First-principles data

[r²SCAN+rVV10] Zn substitutional at the Mo site of freestanding single-layer 2H-MoSe2 (remark: such values missed their lab check): (+1/0) donor level above the valence band = 0.00 eV, donor ionization energy (+1/0) = 1.57 eV, vacuum-referenced (+1/0) charge transition level = -5.58 eV, acceptor ionization energy (0/-1) = 0.74 eV, (0/-1) acceptor level below the conduction band = 0.83 eV, vacuum-referenced (0/-1) charge transition level = -4.84 eV
[r²SCAN ΔSCF on r²SCAN+rVV10 geometries] ZrO2(-111) (monoclinic, hydroxylated, bridging OH at 4.5 nm⁻²), surface Zr atom (bonded to 6 O, and to N of the adsorbate; 1.5 Å below the adsorbate-free surface's top heavy atom; one of 2 alike) beside the adsorbed product of the step O-H* + ZrCp(NMe2)3 → O-Zr(C5H5)(NMe2)2* + HNMe2, areal coverage of 0.75 per square nanometer (remark: its lab check passed, but had no case like this; its calibration, in a metal, may not carry over; the product may have lower forms; less sure for a transition metal in a compound): Zr 3d5/2 core-level binding energy (CLBE, from the surface's pre-adsorption vacuum level, aligned to one measured peak) = 186.05 eV
[PBE0-D3(BJ)//ωB97X-D3(BJ)] gaseous ZrMeCl2⁻, singlet, anion of: dichloro(methyl)zirconium (remark: a ground state's spin is unsure): singlet–triplet electronic energy gap (ET − ES) = 0.01 eV
[r²SCAN+rVV10 on rescaled rev-vdW-DF2 geometries] substitutional B impurity at a lattice site 3.0 Å beneath the (100) surface of Mo (remark: the same calculation in rev-vdW-DF2 missed its lab check on pure metals): substitution energy of B for Mo (B referenced to gas-phase BH3 minus 3/2 H2, Mo to solid Mo) = 0.81 eV, E_segr from a like site at 4.6 Å depth to this site (negative if exothermic) = -0.64 eV
[r²SCAN+rVV10//rev-vdW-DF2] reaction TiF4* + Si* → TiF3* + SiF* on Si-terminated C54-TiSi2(111) (remark: the same calculation in rev-vdW-DF2 missed its lab check; the surface itself rearranges; the saddle is only one stage's, and another may be higher; DFT didn't follow the whole path): ETS − EIS, with the reactants adsorbed separately as the initial state = 0.44 eV
[harmonic transition-state theory on r²SCAN+rVV10//rev-vdW-DF2] dissociation of adsorbed AlHF2 into adsorbed AlHF and F on Ir(111) (remark: the same calculation in rev-vdW-DF2 missed its lab check on barriers; the barrier may be too low, as DFT didn't follow the whole path; the barrier may be far too high, as the path may not begin at the reactant's lowest pose): log10 of the fraction of gas-phase collisions with the surface that lead to reaction at 300 °C = -0.7
[HSE06-D3(BJ)//r²SCAN+rVV10] amorphous Ta2O5 with 4.7 OH/nm², reaction O-H* + MoCl5 → O-MoCl4* + HCl, 1.27 nm² supercell (remark: not checked against measurements; one patch of a glass that a learned potential made; other bonds change too; the slab has a lower form): reaction energy with the products still adsorbed, referenced to the separated reactants = -2.53 eV, net reaction energy with reactants and products at infinite separation = -2.26 eV, E_des of the gaseous product = 0.26 eV
[HSE06 on r²SCAN geometries] low-density amorphous structure of InGaZnO4 at 5.53 grams per cubic centimetre, O atom (bonded to 2 In and 1 Ga at 1.85 to 2.19 Å), pristine, quenched model 6 (remark: such values missed their lab check; a learned potential made the glass): ¹⁷O quadrupole coupling constant (C_Q) = 4.41 MHz